DFT results

According to GGA-PBE, Ti7CN6 in R-3m (-1.2% uniaxial strain along [0001]) has a length of lattice vector a of 3.022 angstrom, a c-axis lattice parameter of 51.06 angstrom, a D_calc of 5.317 g/cm³, a mean NN distance of 2.121 angstrom, a minimum distance from N to its nearest neighbors of 2.119 angstrom and a maximum first-shell bond length around nitrogen of 2.153 angstrom.